TlBO2 (P21) / r2SCAN / net magnetic moment 0.00 μB per atom
tetragonal barium monoxide (I4$_{1}$md) / r2SCANh / volume 20.2 Å³ per atom
hexagonal Hf$_{5}$Pd$_{3}$B (P6$_{3}$/mcm) / the learned potential PET-MAD, at its own relaxed structure and not DFT's / volume in a learned potential, at its own relaxed structure 17.53 Å³ per atom / formation energy in a learned potential, at its own relaxed structures -0.585 eV per atom / energy above rivals in a learned potential, at its own relaxed structures 85 meV per atom
FePd2Se2 (Ibam) / r2SCAN / density 8.49 g/cm³ / energy above competing phases 90 meV/atom / cohesive energy 3.84 eV/atom / states at Fermi level 0.47 per eV per atom
hexagonal iron iodate (P6$_{3}$) / r2SCAN / formation energy -0.54 eV per atom
tetragonal Eu$_{6}$PbSnO$_{2}$ (P4/mmm) / r2SCAN / shear modulus 39.7 GPa / Young's modulus 96 GPa
monoclinic Fe$_{2}$Hf$_{5}$O$_{13}$ (C2/m) / PBE / formation energy -2.82 eV per atom
rhombohedral VMoC$_{2}$ (R$\bar{3}$m) / r2SCAN / net magnetic moment 0.00 μB per atom
Mn3Fe2WO9 (P63cm) / r2SCAN / gain of a non-collinear order over the lowest collinear one 0.0 meV per magnetic atom / gain of a non-collinear order with the crystal held 0.0 meV per magnetic atom / gain of a non-coplanar order over the lowest flat or collinear one 0.0 meV per magnetic atom / gain of the lowest order found, collinear or not, over the try's own 0.0 meV per magnetic atom / net moment per magnetic atom with spins free to turn 1.00 μB / magnetisation with spins free to turn 0.36 T
Lu6Co22P (Fm-3m) / r2SCAN / volume 13.5 Å³ per atom
triclinic KSbSe$_{3}$ (P$\bar{1}$) / optB86b-vdW / net magnetic moment 0.00 μB per atom
tetragonal Fe$_{2}$AuF$_{3}$ (I$\bar{4}$m2) / r2SCAN+U / net magnetic moment 0.00 μB per atom
trigonal VSCl (P$\bar{3}$m1) / r2SCAN+rVV10 / density 3.27 g/cm³ / energy above competing phases 68 meV/atom / cohesive energy 4.49 eV/atom
Fe2RhP (I-4), double counting: fixed, kelvin: 600 / PBEsol+DMFT at 600 K with a fixed double counting, paramagnetic / paramagnet's gap by DMFT 0.0 eV / paramagnet's largest lasting local moment along one axis by DMFT 1.9 μB / largest instantaneous local moment along one axis by DMFT 2.43 μB
orthorhombic TbHf$_{3}$Ni$_{4}$ (Pmm2), compare: mixture / BEEF-vdW against the same mixture / energy in BEEF-vdW above the mixture of its competing phases 38 meV per atom
tetragonal K$_{2}$MnSnP (P$\bar{4}$2m) / r2SCAN / largest atomic moment 4.07 μB / magnetisation 0.00 T / lead of parallel spins over the best other order -358 meV per magnetic atom